1. bare Mo(110) surface, trimethylgallium adsorbed on a full inhibitor layer of aniline (bound by aniline → C6H6N* + ½ H2; 2.6 per nm²), supercell area of 1.54 nm²: transition-state theory on r2SCAN+rVV10 (remark: not checked against measurements; with estimated vibrations) Arrhenius activation energy of molecular desorption at 250 °C 0.60 eV, log10 of the desorption prefactor of the molecularly adsorbed species in s⁻¹ at 250 °C 16.1, log10 of the molecular desorption rate constant in s⁻¹ at 150 °C 9.0, log10 of the molecular desorption rate constant in s⁻¹ at 250 °C 10.3, log10 of the molecular desorption rate constant in s⁻¹ at 350 °C 11.2
2. bare Ru(0001) surface, tetrakis(dimethylamido)hafnium adsorbed on a full inhibitor layer of 1,2,4-triazole (bound by triazole → C2H3N3*; 3.8 per nm²), less one molecule per cell,, supercell area of 1.57 nm²: transition-state theory on r2SCAN+rVV10 (remark: not checked against measurements; it binds more strongly between the inhibitors; with estimated vibrations) Arrhenius activation energy of molecular desorption at 250 °C 0.94 eV, log10 of the desorption prefactor of the molecularly adsorbed species in s⁻¹ at 250 °C 19.1, log10 of the molecular desorption rate constant in s⁻¹ at 150 °C 7.8, log10 of the molecular desorption rate constant in s⁻¹ at 250 °C 10.0, log10 of the molecular desorption rate constant in s⁻¹ at 350 °C 11.4
3. amorphous SiO2 with 4.1 OH per nm², tetrakis(tert-butoxo)hafnium adsorbed on a full inhibitor layer of bis(dimethylamino)dimethylsilane (bound by SiMe2(NMe2)2 + H* → SiC4H12N* + C2H7N; 2.1 per nm²), less one molecule per cell,, 1.45 nm² cell: transition-state theory on r2SCAN+rVV10 (remark: not checked against measurements; crowded by its periodic images; one patch of a glass that a learned potential made; the reference layer relaxed to a lower form; the slab has a lower form; with estimated vibrations) Arrhenius activation energy of molecular desorption at 250 °C 0.96 eV, log10 of the desorption prefactor of the molecularly adsorbed species in s⁻¹ at 250 °C 20.8, log10 of the molecular desorption rate constant in s⁻¹ at 150 °C 9.4, log10 of the molecular desorption rate constant in s⁻¹ at 250 °C 11.6, log10 of the molecular desorption rate constant in s⁻¹ at 350 °C 13.0
4. amorphous Al2O3 with 7.2 OH per nm², bis(tert-butylimido)bis(dimethylamido)molybdenum adsorbed on a full inhibitor layer of (dimethylamino)trimethylsilane (bound by SiMe3(NMe2) + H* → SiC3H9* + C2H7N; 2.7 per nm²), 1.11 nm² cell: transition-state theory on rev-vdW-DF2//r2SCAN+rVV10 (remark: not checked against measurements; crowded by its periodic images; one patch of a glass that a learned potential made; the slab has a lower form; with estimated vibrations) Arrhenius activation energy of molecular desorption at 250 °C 0.69 eV, log10 of the molecular desorption rate constant in s⁻¹ at 150 °C 11.4, log10 of the molecular desorption rate constant in s⁻¹ at 250 °C 13.0